We ran r2SCAN meta-GGA on tetragonal Ti-Au-In compound Ti4AuIn3 (P4/mmm, no. 123) and found that its lattice constant a is 2.979 Å, its lattice constant c is 16.58 Å, its density is 8.274 g/cm³, its mean distance to the nearest neighbour is 2.923 Å and its shortest distance between two atoms is 2.830 Å.
We ran DFT-LDA on V_Al^0 (next to 2 As and 2 Sb) in monoclinic Al3As2In3Sb4 (Cm, no. 8) (vs. pure elements, 36 atoms/cell) (remark: doubtful) and found that its formation energy is 2.05 eV.
When rhombohedral francium sodium lithium phosphide FrNa2Li3P2 (R-3m, no. 166) is calculated with PET-MAD-S 1.6 (machine-learned potential), the elastic constant C11 is 21.04 GPa, the elastic constant C12 is 28.10 GPa, the elastic constant C13 is 16.57 GPa, the elastic constant C33 is 52.17 GPa, the elastic constant C44 is 17.91 GPa and the highest zone-centre vibration of the computed cell is 552.1 cm⁻¹.
When V_Te^0 in tetragonal ordered Hg0.8Zn0.2Se0.2Te0.8 (I-4, no. 82) (30 atoms/cell) is calculated with r2SCAN meta-GGA (remark: doubtful: the result may have an error that comes from the set-up or the analysis), the mean outward shift of the defect site's first shell of neighbours is -0.255 Å.
When the (001) orthorhombic Sr-Sn compound Sr2Sn surface (Pnma, no. 62) (5.0 Å thick film) is calculated with HSEsol, the computed band gap is 0.21 eV.
When CuSnSb (F-43m) is calculated with WC (remark: doubtful: it includes the strain energy of another functional's geometry), the formation energy is 0.03 eV per atom.
We ran SevenNet-l3i5 (machine-learned potential) on Si_Al in rhombohedral Ti-Ag-Al compound Ti2AgAl3 (R-3m, no. 166) (1 of 12 replaced) and found that its substitution energy is -0.09 eV.
We ran HSE03 on monoclinic Mo4S8Se2Ti (Cm, no. 8) and found that its computed band gap is 0.00 eV.
We ran HSE06 hybrid DFT on hexagonal MgCN2 (magnesium cyanamide) (P6_3/mmc, no. 194) and found that its computed widest gap near the Fermi level is 5.038 eV and its computed gap between filled and empty levels is 5.038 eV.
We ran HISS on the (100) surface of EuGa4 (I4/mmm) (6.5 Å film) and found that its net magnetic moment is 1.47 μB per atom.
When the (11-20) rhombohedral CKNO surface (R3m, no. 160) (12.5 Å thick film) is calculated with BLYP, the ionization potential is 5.30 eV.
We ran DFT (PBEsol) on V_Ca^0 in tetragonal Ca-La-In compound CaLa2In (P4/mmm, no. 123) (vs. pure elements, 32 atoms/cell) and found that its formation energy is 0.80 eV.
We ran HISS on the (001) tetragonal scandium bismuth selenide Sc5Bi4Se surface (I4/mmm, no. 139) (14.6 Å thick film) and found that its density of states within about 0.2 eV of the Fermi level is 0.190 states/eV per atom.
When orthorhombic Sc-Ti-Pd compound Sc3TiPd4 (Fmmm, no. 69) is calculated with r2SCAN meta-GGA, the density of states within about 0.4 eV of the Fermi level is 0.857 states/eV per atom.
When tetragonal barium strontium aluminum oxide Ba2SrAlO (P4/mmm, no. 123) is calculated with MACE-MPA-0 (machine-learned potential), the elastic Debye temperature is 246.5 K.
We ran DFT (PBEsol) on V_Ta^0 in orthorhombic La2N3OTa (Immm, no. 71) (vs. pure elements, 35 atoms/cell) (remark: doubtful: the cell isn't fully relaxed) and found that its formation energy is 10.95 eV.
When V_Co^0 in cubic cobalt indium selenide Co4InSe8 (F-43m, no. 216) (26 atoms/cell) is calculated with HSE06 hybrid DFT, the density of states within about 0.4 eV of the Fermi level is 0.376 states/eV per atom.
We ran WC on MnNi4Si6 (I-42m) and found that its net magnetic moment is 0.33 μB per atom.
We ran HSE06 hybrid DFT on V_O^0 (site 2 of 4) in monazite-type europium phosphate (24 atoms/cell) (remark: doubtful: the run may have ended in a false, metastable or unconverged electronic or spin state) and found that its density of states within about 0.4 eV of the Fermi level is 0.232 states/eV per atom and its largest spin moment on one atom is 6.306 μB.
We ran r2SCAN meta-GGA on Ca_Pd^0 (5-fold site) in tetragonal Ca-Pt-Pd-Ga compound Ca2PtPd3Ga4 (P-4m2, no. 115) (30 atoms/cell) and found that its density of states within about 0.4 eV of the Fermi level is 0.411 states/eV per atom.
When a (010) film of NiAgSe3 (about 12 Å thick (on the ordered crystal's own axes)) is calculated with DFT (PBEsol), the density of states within about 0.2 eV of the Fermi level is 0.662 states/eV per atom.
When a (100)-oriented slab of Pt-Pd-Sn compound Pt2Pd2Sn (~9 Å slab cut parallel to {100} of the tetragonal parent structure, with Ni occupying the outermost Pd sites) is calculated with DFT (PBEsol), the work function is 4.91 eV.
We ran HSE06 hybrid DFT on orthorhombic copper zinc germanium sulfide and found that its computed band gap is 1.91 eV. When Cu2ZnGeS4 (Pmn21) is measured, the band gap is 2.25 eV (wurtz-stannite, direct).
We ran DFT (PBEsol) on a (001) film of YAgS2 (about 12 Å thick (on the ordered crystal's own axes), with O for the outermost S) and found that its electron affinity is 2.65 eV.